DFT results

Calculations on RuSr3LiO6 (R-3c, rhombohedral) with r2SCAN yield a mean force-constant self-term for Li of 32 N/m, a mean force-constant self-term for Sr of 129 N/m, a mean force-constant self-term for Ru of 572 N/m and a mean force-constant self-term for O of 160 N/m.
With r2SCAN, we obtain for La2N2S (C2/c, monoclinic) a mean force-constant self-term for La of 159 N/m, a mean force-constant self-term for N of 245 N/m and a mean force-constant self-term for S of 89 N/m.
With r²SCAN+rVV10, we obtain for Cs2Po (Fm-3m, cubic) a mean force-constant self-term for Cs of 20 N/m and a mean force-constant self-term for Po of 33 N/m.
With r2SCAN, we obtain for Al2S3 (R-3c) a mean force-constant self-term for Al of 139 N/m and a mean force-constant self-term for S of 160 N/m.
Calculations on PtMnAsO6 (C2/c, monoclinic) with r²SCAN+U yield a mean force-constant self-term for Mn of 199 N/m, a mean force-constant self-term for Pt of 771 N/m, a mean force-constant self-term for As of 468 N/m and a mean force-constant self-term for O of 254 N/m.
With r²SCAN+U, we obtain for olivine LiFeAsO4 (Pnma) a mean force-constant self-term for Li of 43 N/m, a mean force-constant self-term for Fe of 158 N/m, a mean force-constant self-term for As of 786 N/m and a mean force-constant self-term for O of 252 N/m.
Calculations on Fe(H2PO4)2·2H2O (P21/c, monoclinic) with r²SCAN+U+rVV10 yield a mean force-constant self-term for Fe of 164 N/m, a mean force-constant self-term for H of 225 N/m, a mean force-constant self-term for P of 1052 N/m and a mean force-constant self-term for O of 441 N/m.
Calculations on oP10-CrB4 with r2SCAN yield a mean force-constant self-term for Cr of 452 N/m and a mean force-constant self-term for B of 278 N/m.
Calculations on Ga4TiO8 (C2/m) with r2SCAN yield a mean force-constant self-term for Ga of 323 N/m, a mean force-constant self-term for Ti of 324 N/m and a mean force-constant self-term for O of 251 N/m.
With r²SCAN+U, we obtain for MnVF5 (C2/c) a mean force-constant self-term for Mn of 150 N/m, a mean force-constant self-term for V of 412 N/m and a mean force-constant self-term for F of 124 N/m.
Calculations on Ruddlesden-Popper Al2La2SrO7 (I4/mmm, tetragonal) with r2SCAN yield a mean force-constant self-term for Sr of 128 N/m, a mean force-constant self-term for La of 224 N/m, a mean force-constant self-term for Al of 313 N/m and a mean force-constant self-term for O of 188 N/m.
Calculations on MgS2O6F2 (P-3) with r²SCAN+rVV10 yield a mean force-constant self-term for Mg of 167 N/m, a mean force-constant self-term for S of 1355 N/m, a mean force-constant self-term for O of 430 N/m and a mean force-constant self-term for F of 230 N/m.